When orthorhombic CO$_{2}$ (space group Pnma) (2 GPa) is calculated with HSE06+D3, the longest O–X distance (X = first-shell neighbor) is 1.161 Å and the relative change in volume ΔV/V$_{0}$ is -15.45 %.

When monoclinic ordered Mg$_{0.5}$Zn$_{0.5}$SnP$_{2}$O$_{8}$ (space group C2/m) (biaxial ε$_{∥}$ = +3%, (001) plane) is calculated with r2SCAN, the longest O–X distance (X = first-shell neighbor) is 1.574 Å and the perpendicular strain ε$_{⊥}$ along the (001) normal is -1.044 %.

We ran r2SCAN on MgZn5O6 (space group C222) and found that its longest O–X distance (X = first-shell neighbor) is 1.979 Å.

When triclinic C$_{18}$H$_{10}$Cl$_{2}$O$_{2}$S$_{2}$ (space group P$\bar{1}$) (4 GPa) is calculated with r²SCAN+D3(BJ), the longest O–X distance (X = first-shell neighbor) is 1.224 Å and the relative change in volume ΔV/V$_{0}$ is -14.93 %.